Simulation summary

sinoite (Si2ON2), Zr substituting for Si (Zr_Si)
functional: r²SCAN
r_min(Zr–O), charge state q = +1: 1.99 Å
displacement of Zr from the lattice site in charge state +1: 0.29 Å
r_min(Zr–O), charge state q = 0: 1.94 Å
displacement of Zr from the lattice site in charge state 0: 0.23 Å
r_min(Zr–O), charge state q = -2: 1.96 Å
displacement of Zr from the lattice site in charge state -2: 0.57 Å

WO3 (space group P21/c), Zr substituting for W (Zr_W)
functional: HSE
remark: this charge state isn't settled
r_min(Zr–O), charge state q = +2: 1.93 Å
displacement of Zr from the lattice site in charge state +2: 0.62 Å
r_min(Zr–O), charge state q = +1: 1.94 Å
displacement of Zr from the lattice site in charge state +1: 0.48 Å
r_min(Zr–O), charge state q = -2: 1.93 Å
displacement of Zr from the lattice site in charge state -2: 0.07 Å